Al2PBi in I-42d by PET-OMat-S (machine-learned potential) → E_f -0.21 eV atom⁻¹
tetragonal CdGa2GeAs4 in I-42m by hybrid DFT (HSE06) → E_f -0.30 eV atom⁻¹
cubic K2YO6Br in Fm-3m by r2SCAN+D3(BJ)-ATM → E_f -1.45 eV atom⁻¹
CaCrBr5Cl in P1 by DFT (r2SCAN) (remark: doubtful: it includes the strain energy of another functional's geometry) → E_f -1.48 eV atom⁻¹
rhombohedral InScO2 in R-3m by RPA@r2SCAN → E_f -1.86 eV atom⁻¹
tetragonal Mg8Ir2MnCu in P422 by vdW-DF-cx (remark: not the ground state; doubtful: it includes the strain energy of another functional's geometry) → E_f -0.10 eV atom⁻¹
hexagonal Zn2WMoN4 in P-6m2 by DFT (PBEsol) → E_f -0.43 eV atom⁻¹
tetragonal Sn2Si3C4Ge in I-4m2 by revTPSS (remark: doubtful: it includes the strain energy of another functional's geometry) → E_f 0.36 eV atom⁻¹
Hf2PtSe4Te2 in P3m1 by rVV10 → E_f -0.86 eV atom⁻¹
rhombohedral MgZn2In2O6 in R3m by optB88-vdW → E_f -2.00 eV atom⁻¹
orthorhombic NbInSn in Cmcm by DFT (r2SCAN) → E_f -0.02 eV atom⁻¹
orthorhombic MgPb2Sn2S5 in Imm2 by r2SCAN+rVV10+SOC → E_f -0.74 eV atom⁻¹
orthorhombic CoSnPb in Ima2 by SCAN+rVV10 → E_f 0.23 eV atom⁻¹
tetragonal Co3NiGa4Ge4 in I-42m by DFT (r2SCAN) (remark: not the ground state) → E_f -0.16 eV atom⁻¹
cubic Zr3InC in Pm-3m by DFT (r2SCAN) → E_f -0.68 eV atom⁻¹
rhombohedral KAg2Cu3P2 in R-3m by DFT (r2SCAN) → E_f -0.16 eV atom⁻¹
tetragonal Ca2Sn2SbP in P4mm by DFT (PBEsol) → E_f -0.65 eV atom⁻¹
trigonal PbGe2SeTe2 in P3m1 by PET-OMat-S (machine-learned potential) (remark: doubtful: it includes the strain energy of another functional's geometry) → E_f -0.23 eV atom⁻¹
trigonal Cd3MgS3Te in P3m1 by DFT-LDA (remark: doubtful: it includes the strain energy of another functional's geometry) → E_f -0.75 eV atom⁻¹
In3Al2P3Sb2 in R3m by DFT-LDA (remark: doubtful: it includes the strain energy of another functional's geometry) → E_f -0.18 eV atom⁻¹
trigonal CsAu3Te2 in P-3m1 by WC (remark: doubtful: it includes the strain energy of another functional's geometry) → E_f -0.29 eV atom⁻¹
monoclinic LiAuP2 in C2/m by PET-MAD-S 1.6 (machine-learned potential) → E_f -0.39 eV atom⁻¹
orthorhombic In5NP4 in Imm2 by DFT (PBEsol) → E_f -0.10 eV atom⁻¹
tetragonal RbNaCdS2 in I-4m2 by DFT (PBEsol) → E_f -0.94 eV atom⁻¹
orthorhombic CuAlSTe in I212121 by PET-OMat-S (machine-learned potential) → E_f -0.52 eV atom⁻¹
tetragonal Ti4WCu3 in P4/mmm by hybrid DFT (HSE06) (remark: doubtful: it includes the strain energy of another functional's geometry) → E_f -0.03 eV atom⁻¹
rhombohedral AgTlSe2 in R-3m by PBEsol+D3(BJ) → E_f -0.14 eV atom⁻¹
NbPt4 in I4/m by DFT (r2SCAN) → E_f -0.56 eV atom⁻¹
LaYO3 in P21/m by DFT-LDA → E_f -3.80 eV atom⁻¹
monoclinic InGa2BAs3P in Cm by DFT (PBEsol) → E_f -0.08 eV atom⁻¹
rhombohedral NaCO3 in R-3c by TM → E_f -1.35 eV atom⁻¹
SnPb6S3Te4 in Cm by SCAN+rVV10 (remark: doubtful: it includes the strain energy of another functional's geometry) → E_f -0.42 eV atom⁻¹